compound, symmetry, functional, result
V2Te3, C2/m, r2SCAN+rVV10, mean Bader basin volume (V) 12.3 Å³; mean Bader basin volume (Te) 32.3 Å³
UHBr2, R3m, r2SCAN+rVV10, hole mass (in the ab plane) 8.8 m_e
MnPd4Al, C2/m, r2SCAN, states at the Fermi level 0.31 per eV per atom
CoAuS2, "R-3m, no. 166", r2SCAN, bulk over shear modulus 2.40; longitudinal sound speed 4.80 km/s; transverse sound speed 2.48 km/s; mean sound speed 2.78 km/s; Debye temperature 323 K; minimum lattice thermal conductivity 0.83 W/(m K)
double perovskite Cs2NaYBr6, -, r2SCAN+rVV10, bulk over shear modulus 1.76; longitudinal sound speed 3.01 km/s; transverse sound speed 1.71 km/s; mean sound speed 1.90 km/s; Debye temperature 173 K; minimum lattice thermal conductivity 0.33 W/(m K)
V4Ru3Rh, "P4/mmm, no. 123", r2SCAN, calculated band gap 0.00 eV
MgFeAlO4, "P4_122, no. 91", r2SCAN+U, energy above hull 16 meV/atom; density 4.10 g/cm³
Y2PdAl6, "P-3m1, no. 164", r2SCAN, interband ε2 (3 eV) 15; interband ε2 (5 eV) 7.6
Rb(H2SeO3)(HSeO3), "P2_12_12_1, no. 19", r2SCAN, nearest neighbours (H–O) 1.01 Å; nearest neighbours (Se–O) 1.65 Å; nearest neighbours (Rb–O) 2.90 Å
NbIrSi, "Pnma, no. 62", r2SCAN, colour CIELAB (L*) 79; colour CIELAB (a*) 0.00; colour CIELAB (b*) 2; colour CIELAB (C*) 2
La3Cu3Au, "Imm2, no. 44", r2SCAN, energy of formation -0.34 eV/atom
Co5IrTe12, "C2/m, no. 12", r2SCAN+rVV10, states at the Fermi level 0.45 per eV per atom
PdCuZnIn, F-43m, r2SCAN, reflectance (450 nm) 45 %; reflectance (550 nm) 33 %; reflectance (633 nm) 87 %; reflectance (650 nm) 91 %
Ba2Sr6Au, "Fm-3m, no. 225", r2SCAN, energy of formation -0.21 eV/atom
C8H18Cu3N12O6S2, "P-1, no. 2", r2SCAN+rVV10 shifted to the HSE06 gap, onset of direct absorption at 1 per μm 3.49 eV; calculated onset above band gap 0.56 eV; onset of direct absorption at 10 per μm 4.04 eV; direct absorption at 589 nm 0.00 per μm; efficiency of an ideal solar cell 0.5 μm thick by direct absorption 1.5 %
Na2Sb4O7, "C2/c, no. 15", r2SCAN, gap slope with pressure -125 meV/GPa; calculated gap slope with log volume 2.49 eV; hydrostatic bulk modulus 19.9 GPa